{"formula": "Ca5In6Mg (011) surface", "sg": "Immm, orthorhombic", "case": "outermost layer Ca, subsurface In, Ca and In and, on the other side, outermost layer In, subsurface Ca and In", "xc": "DFT-r2SCAN", "average surface energy [J/m^2]": 0.82, "half the trace of the mean surface stress tensor (tensile positive) [N/m]": 0.7}
{"formula": "3C-aluminium nitride", "case": "H_i, Δμ at the growth limit of lowest defect ΔHf", "xc": "r²SCAN with HSE06 band edges", "ΔHf (EF = E_VBM + Eg/2) [eV]": 1.83}
{"formula": "CoNi7Si8", "sg": "P-1", "case": "(010) surface, ending in Ni over Si, Si, Ni, Ni, Si and Ni", "xc": "DFT-r2SCAN", "shift of the outer Ni atoms toward the vacuum, relative to the slab midplane [Å]": -0.35}
{"formula": "CdI2-type magnesium diiodide (10-10) surface", "case": "outermost layer I, subsurface Mg, from the bulk band edges", "xc": "DFT-HSE06", "valence band maximum below the vacuum level [eV]": 7.28}
{"formula": "Y2MgZn4", "sg": "C2/m", "case": "(100) surface, ending in Zn over YZn", "xc": "DFT-r2SCAN", "workfunction [eV]": 3.65}
{"formula": "O9Sr3W2", "sg": "C2/c, monoclinic", "case": "N_O, 8f site at (0.16, 0.01, 0.41), most favorable growth conditions for the defect", "xc": "r²SCAN with HSE06 band edges", "remark": "further charges may be stable", "ΔHf (EF = E_VBM + Eg/2) [eV]": 1.77}
{"formula": "As5Sc6Te (131) surface", "sg": "C2/m, monoclinic", "case": "outermost layer Sc, subsurface Sc4As5Te", "xc": "DFT-r2SCAN", "direction-averaged surface stress (tensile positive) [N/m]": 1.8}
{"formula": "AgAu2CaGa2 (10-10) surface", "sg": "P-3m1, trigonal", "case": "outermost layer AuGa, subsurface AuGa and, on the other side, outermost layer CaAg, subsurface AuGa", "xc": "DFT-r2SCAN", "average surface energy [J/m^2]": 1.11, "half the trace of the mean surface stress tensor (tensile positive) [N/m]": 0.7}
{"formula": "PtSnTe", "sg": "Pca2_1, orthorhombic", "case": "Sb_Te, Δμ at the growth limit of lowest defect ΔHf", "xc": "r²SCAN with HSE06 band edges", "ΔHf (EF = E_VBM + Eg/2) [eV]": 0.50}
{"formula": "BiGaTe", "sg": "Cm, monoclinic", "case": "N_Te, 2a site at (0.25, 0, 0.68)", "xc": "r²SCAN+rVV10 with HSE06 band edges", "number of unpaired spins in charge state 0": 1, "number of unpaired spins in charge state -1": 0.00}
{"formula": "C12H9InO6", "sg": "Pmc2_1, orthorhombic", "xc": "r²SCAN+rVV10", "formation enthalpy [eV atom⁻¹]": -0.54}
{"formula": "AgC2N3 (silver(I) dicyanamide)", "sg": "P3_121, trigonal", "case": "(11-20) face, outermost layer AgC2N4 (out of Ag3C2N4), subsurface 2 C, 2 N, Ag3C2N4 and 2 C, from the bulk band edges", "xc": "r²SCAN+rVV10", "valence band maximum below the vacuum level [eV]": 6.76}